Simulation summary

MnCoCdSi (P4mm, no. 99) (biaxial ε_∥ = +1.2%, (100) plane) was studied in DFT (PBEsol), where its atomic volume equals 13 Å³ per atom.
Ti2ZrSnS8 (P2/m, no. 10) was studied in evGW0@r2SCAN, where its computed band-gap energy equals 1.2 eV.
TiW (Cmmm, no. 65) was studied in DFT (PBEsol), where its atomic volume equals 16 Å³ per atom.
Cs2NaMnH6 (P-3m1, no. 164) (biaxial ε_∥ = +1.5%, (0001) plane) was studied in MACE-MPA-0 (machine-learned potential), where its atomic volume equals 19 Å³ per atom.
Within DFT (PBEsol), ordered Ta3W0.5Mo0.5 (I4/mmm, no. 139) is found to have an atomic volume of 17 Å³ per atom.
Within PET-OMat-S (machine-learned potential), ZrScTi2Ni8Zn4 (I4/mmm) is found to have a lowest zone-center optical phonon frequency (negative if imaginary) of 66.61 cm⁻¹.
BaTeF6 (C2/m, no. 12) was studied in DFT (PBEsol) (remark: doubtful), where its average electron effective mass equals 1.32 m₀.
Within DFT (PBEsol), CaRuFeP2 (I-4m2, no. 119) is found to have a density of states N(E) averaged over approximately E_F ± 0.2 eV of 0.373 states/eV per atom.
Within PET-OMAD-S (machine-learned potential), tungsten digermanide (P6_222, no. 180) is found to have an atomic volume of 15 Å³ per atom.
Cd3ZnS2Te2 (Pmm2) was studied in Stillinger-Weber (force field), where its Voigt–Reuss–Hill shear modulus equals 26.57 GPa, its E_VRH equals 68.61 GPa, its Poisson's ratio (Hill) equals 0.291, its longitudinal sound velocity v_l (polycrystalline) equals 4.085 km/s, its transverse sound velocity v_t of the polycrystalline aggregate equals 2.217 km/s and its Debye temperature Θ_D from the average sound velocity equals 243.3 K.
Within DFT (PBEsol), Ba4Se3 (R-3m, no. 166) is found to have a compression modulus of 27 GPa.
Within DFT (PBEsol), BaMgCu (P4/nmm, no. 129) (+2% biaxial strain parallel to (001), zero out-of-plane strain) is found to have a density of states N(E) averaged over approximately E_F ± 0.2 eV of 0.792 states/eV per atom and a mean in-plane stress (negative in compression) of 0.878 GPa.
CO2 (Pbcn) was studied in rVV10 (remark: doubtful), where its directionally averaged hole effective mass (harmonic mean) equals 2.890 m₀.
Ta3Nb2Fe (Cmmm, no. 65) (ferromagnetic) was studied in HISS, where its computed band-gap energy equals 0.0 eV.
C2H12F6N2Si (C2/c) (at 3 GPa) was studied in r2SCAN+rVV10, where its atomic volume equals 7 Å³ per atom.
Ti8CoIr (P2_1/m, no. 11) (applied [001]–[100] shear of +2.25%) was studied in hybrid DFT (HSE06), where its density of states N(E) averaged over approximately E_F ± 0.4 eV equals 0.789 states/eV per atom.